Compound, Space group, System, Functional, Remark, Result
MgBe2Zn2S5, R3m, -, PBEsol, -, orientationally averaged effective hole mass (harmonic average) 0.516 m_e; G_VRH 32.47 GPa; E_Hill 85.59 GPa; c11 127.4 GPa; c12 50.97 GPa
monoclinic RbAlS₂, No. 15, -, TPSS, doubtful, orientationally averaged effective hole mass (harmonic average) 2.330 m_e
monoclinic Zn₂Ge₂P₃Sb, No. 5, -, PBEsol, -, orientationally averaged effective hole mass (harmonic average) 0.153 m_e; G_VRH 43.61 GPa; E_Hill 109.1 GPa; largest normal-mode wavenumber at the simulation cell's Brillouin-zone center 366.2 cm^-1; Poisson's ratio ν_H in the Hill approximation 0.251; longitudinal sound speed in the polycrystalline material 5.269 km s⁻¹
InGa2Te3, Cm, "sheet, 1 layer", r2SCAN+rVV10, -, orientationally averaged effective hole mass (harmonic average) 0.345 m_e
Ca4H2F2Br3Cl, Fmm2, -, rVV10, -, orientationally averaged effective hole mass (harmonic average) 1.464 m_e; G_VRH 20.32 GPa; E_Hill 50.36 GPa; largest normal-mode wavenumber at the simulation cell's Brillouin-zone center 1004 cm^-1; formation energy referenced to the P4̄m2 phases of Ca₂HFBr₂ and Ca₂HFCl₂ 5.695 meV per atom; Poisson's ratio ν_H in the Hill approximation 0.239
monoclinic Cs₄LiAg₃Ti₂Te₈, No. 5, -, PBEsol, -, orientationally averaged effective hole mass (harmonic average) 0.753 m_e; formation energy referenced to the C222 phases of Cs₂Li₂TiTe₄ and Cs₂Ag₂TiTe₄ 0.056 meV per atom
trigonal RbK₅As₂, No. 156, -, HSE06, doubtful, orientationally averaged effective hole mass (harmonic average) 1.775 m_e
orthorhombic Cs₂Na₄CuAgO₄, No. 65, -, r2SCAN, doubtful, orientationally averaged effective hole mass (harmonic average) 3.101 m_e
monoclinic BaPbHfZrO₆, No. 8, -, r2SCAN, doubtful, orientationally averaged effective hole mass (harmonic average) 1.157 m_e
orthorhombic Ba₂Mg₂AsPO, No. 63, -, r2SCAN, -, orientationally averaged effective hole mass (harmonic average) 0.595 m_e; formation energy referenced to the I4/mmm phases of Ba₂Mg₂As₂O and Ba₂Mg₂P₂O 3.102 meV per atom
BeZnS2, Cm, -, PBEsol, -, orientationally averaged effective hole mass (harmonic average) 0.472 m_e; G_VRH 47.24 GPa; E_Hill 120.0 GPa; Poisson's ratio ν_H in the Hill approximation 0.271; longitudinal sound speed in the polycrystalline material 6.569 km s⁻¹
orthorhombic HfZrNi₂GaSb, No. 43, -, r2SCAN, -, orientationally averaged effective hole mass (harmonic average) 0.621 m_e; formation energy referenced to the I4̄2d phases of Zr₂Ni₂GaSb and Hf₂Ni₂GaSb 0.601 meV per atom
monoclinic Bi₃PS₃, No. 11, -, mTASK, doubtful, orientationally averaged effective hole mass (harmonic average) 0.125 m_e
FrICl2, R-3m, -, rVV10, -, orientationally averaged effective hole mass (harmonic average) 1.651 m_e
orthorhombic Al₄PAsSb₂, No. 38, -, OFR2, -, orientationally averaged effective hole mass (harmonic average) 0.237 m_e
orthorhombic ZnAlGaSe₄, No. 74, -, HSE06, -, orientationally averaged effective hole mass (harmonic average) 0.548 m_e; formation energy referenced to the Fd3̄m phases of ZnGa₂Se₄ and ZnAl₂Se₄ 1.17 meV per atom
orthorhombic Al₃PAsSb, No. 20, -, r2SCAN, -, orientationally averaged effective hole mass (harmonic average) 0.331 m_e
trigonal BaSr₅N₃H₃, No. 157, -, TM, doubtful, orientationally averaged effective hole mass (harmonic average) 2.648 m_e
trigonal MgPb₂S₂Se, No. 164, -, r2SCAN+rVV10, -, orientationally averaged effective hole mass (harmonic average) 0.251 m_e
rhombohedral Rb₅CuBiSb, No. 160, -, r2SCAN, doubtful, orientationally averaged effective hole mass (harmonic average) 1.260 m_e
β-NaS, P63/mmc, -, PBEsol, doubtful, orientationally averaged effective hole mass (harmonic average) 0.893 m_e
monoclinic Zr₂Pt₃Se₁₀, No. 12, -, r2SCAN+rVV10, -, orientationally averaged effective hole mass (harmonic average) 1.129 m_e
monoclinic BeTlCl₃, No. 12, -, PBEsol, doubtful, orientationally averaged effective hole mass (harmonic average) 1.648 m_e
trigonal RbCrSe₂, No. 164, -, r2SCAN, -, orientationally averaged effective hole mass (harmonic average) 0.708 m_e; largest atomic spin magnetic moment 3.209 μB